Calculated properties

Task: estimate the r2SCAN+rVV10 result for a Ga atom (in C2H6Ga; bonded to 2 C, and to 4 Ta of the surface) of the adsorbed product of the step GaMe3 → GaMe2* + Me* on bare Ta(110) (coverage 0.81 per nm²) (remark: the product may have lower forms).
Answer: smallest bonded Ga–C distance 1.96 angstrom, longest Ga-C bond distance 2.11 angstrom, d$_{min}$(Ga_ads–Ta_surf) 2.65 angstrom, length of the longest bond from gallium to surface tantalum 3.25 angstrom and height above the topmost non-hydrogen atom of the adsorbate-free surface 2.2 angstrom

Q: What does r2SCAN+rVV10 give for a Ga atom (bonded to 3 C, and to N of the surface) of intact adsorbed GaMe3 on amorphous Si$_3$N$_4$ surface with F and NH densities of 4.3 and 4.3 nm⁻², respectively (adsorbed at a surface density of 0.86 × 10¹⁴ per cm²) (remark: one small patch, and a learned potential made the glass; the surface is metastable, as it has a lower form)?
A: The smallest bonded Ga–C distance is 1.97 angstrom, the longest Ga-C bond distance is 1.98 angstrom, the adsorbate–substrate bond distance d(Ga–N) is 2.28 angstrom and the height above the topmost non-hydrogen atom of the adsorbate-free surface is 1.3 angstrom.